Calculated properties

BeAl2S4, two-dimensional structure by GGA-PBEsol → EA 3.47 eV
Al3PAs2 (P3m1) by mBJ → effective mass of electrons 0.36 m0